With r²SCAN+rVV10, we obtain for amorphous In60Ga40 oxide (remark: a learned potential made the glass) a density of 6.334 g/cm³, a Young's modulus of 116 GPa, a mean coordination of the cations of 5.26, a mean bond length of 2.065 Å and a formation energy of -1.87 eV/atom. With r²SCAN+rVV10, we obtain for amorphous Ge20Sb5S50Te25 (remark: a learned potential made the glass) a density of 3.762 g/cm³, a Young's modulus of 16.1 GPa, a mean coordination of 2.48, a mean bond length of 2.380 Å and a formation energy of -0.162 eV/atom. Calculations on amorphous Zn51Si29W20 oxide with r²SCAN+rVV10 (remark: a learned potential made the glass) yield a density of 4.710 g/cm³, a Young's modulus of 54.3 GPa, a mean coordination of the cations of 4.32, a mean bond length of 1.847 Å and a formation energy of -2.21 eV/atom. Calculations on GeAsTeSe glass (atomic ratio Ge:As:Te:Se = 36:19:6.3:38.7) with HSE06 hybrid DFT (remark: a learned potential made the glass) yield a theoretical gap without tail states of 1.71 eV. Calculations on GaGeSiS glass (atomic ratio Ga:Ge:Si:S = 12:33:15:40) with HSE06 hybrid DFT (remark: a learned potential made the glass) yield a theoretical gap without tail states of 2.00 eV. Calculations on GeSeS glass (atomic ratio Ge:Se:S = 14:36:50) with r²SCAN with HSE06's shift (remark: a learned potential made the glass; this method failed a lab check: Tauc gap, between like materials) yield a theoretical Tauc gap of 2.03 eV. Calculations on GeTeS glass (atomic ratio Ge:Te:S = 28:32:40) with r²SCAN+rVV10 (remark: a learned potential made the glass) yield a density of 3.968 g/cm³, a Young's modulus of 18.3 GPa, a mean coordination of 2.57, a mean bond length of 2.406 Å and a formation energy of -0.140 eV/atom. With r2SCAN meta-GGA, we obtain for Zn–Si–Ga–O glass (25.2 at.% Zn, 11.9 at.% Si, 5.5 at.% Ga and 57.4 at.% O) (remark: a learned potential made the glass) a static dielectric constant of 10.1. With r²SCAN with HSE06's shift, we obtain for amorphous Ti85Nb9Pb6 oxide (remark: a learned potential made the glass) a theoretical Tauc gap of 3.92 eV and a refractive index at 633 nm of 2.392. With r²SCAN with HSE06's shift, we obtain for amorphous Ge50Te50 (remark: a learned potential made the glass; this method failed a lab check: Tauc gap, between like materials) a theoretical Tauc gap of 0.408 eV. With r²SCAN+rVV10, we obtain for SiN₀.₃₈₉ glass (density 2.273 g/cm³) (remark: a learned potential made the glass) a Young's modulus of 126 GPa, a mean coordination of 3.63, a mean bond length of 2.110 Å, a formation energy of -0.291 eV/atom and a pressure of -5.3 GPa. Calculations on SiBN:H glass (14 at.% Si, 18 at.% B, 37 at.% N and 31 at.% H, density 2.515 g/cm³) with r2SCAN meta-GGA (remark: a learned potential made the glass) yield a static dielectric constant of 7.14. With r²SCAN+rVV10, we obtain for Sn–In–Si–O glass (26.8 at.% Sn, 5.8 at.% In, 1.7 at.% Si and 65.7 at.% O) (remark: a learned potential made the glass) a density of 6.403 g/cm³, a Young's modulus of 123 GPa, a mean coordination of the cations of 5.74, a mean bond length of 2.067 Å and a formation energy of -1.80 eV/atom. With r²SCAN with HSE06's shift, we obtain for Al–Si–Ca–O glass (28.3 at.% Al, 7.1 at.% Si, 3.9 at.% Ca and 60.6 at.% O) (remark: a learned potential made the glass) a theoretical Tauc gap of 5.98 eV and a refractive index at 633 nm of 1.637. Calculations on amorphous Si50B22Mg18Al10 oxide with r²SCAN with HSE06's shift (remark: a learned potential made the glass) yield a theoretical Tauc gap of 6.85 eV and a refractive index at 633 nm of 1.513. Calculations on Hf–Al–Si–O–N glass (34.9 at.% Hf, 1.9 at.% Al, 1.9 at.% Si, 30.6 at.% O and 30.6 at.% N) with r²SCAN+rVV10 (remark: a learned potential made the glass) yield a density of 9.588 g/cm³, a Young's modulus of 166 GPa, a mean coordination of the cations of 5.76, a mean bond length of 2.110 Å and a formation energy of -2.63 eV/atom. Calculations on Si–Y–O–N glass (35.1 at.% Si, 2.2 at.% Y, 40.7 at.% O and 21.9 at.% N) with r2SCAN meta-GGA (remark: a learned potential made the glass) yield a static dielectric constant of 6.28. Calculations on Zn–Ge–In–O glass (29.7 at.% Zn, 11.4 at.% Ge, 2.6 at.% In and 56.3 at.% O) with r²SCAN+rVV10 (remark: a learned potential made the glass) yield a density of 5.233 g/cm³, a Young's modulus of 78.9 GPa, a mean coordination of the cations of 4.38, a mean bond length of 1.951 Å and a formation energy of -1.64 eV/atom. With r²SCAN+D3, we obtain for GeSiTeSe glass (atomic ratio Ge:Si:Te:Se = 18:6:57:19) (remark: a learned potential made the glass) a theoretical gap without tail states of 1.08 eV. With r2SCAN meta-GGA, we obtain for WIrMoB glass (atomic ratio W:Ir:Mo:B = 45:10:5:40) (remark: a learned potential made the glass) a density of 15.31 g/cm³, a mean coordination of 11.2, a mean bond length of 2.558 Å and a formation energy of -0.00966 eV/atom. Calculations on GeSbTeSe glass (atomic ratio Ge:Sb:Te:Se = 16:5:29:50) with r²SCAN with HSE06's shift (remark: a learned potential made the glass) yield a refractive index at 1550 nm of 3.141. With r2SCAN meta-GGA, we obtain for amorphous Ti50La30Hf20 oxide (remark: a learned potential made the glass) a static dielectric constant of 26.7. With r²SCAN+rVV10, we obtain for Si–La–Al–O–N glass (25.8 at.% Si, 7.3 at.% La, 5.4 at.% Al, 43 at.% O and 18.4 at.% N) (remark: a learned potential made the glass) a density of 3.664 g/cm³, a Young's modulus of 118 GPa, a mean coordination of the cations of 4.65, a mean bond length of 1.956 Å and a formation energy of -2.56 eV/atom. Calculations on Ca₇Ti₂Zr glass with r2SCAN meta-GGA (remark: a learned potential made the glass) yield a density of 2.158 g/cm³, a mean coordination of 12.1, a mean bond length of 3.664 Å and a formation energy of 0.205 eV/atom.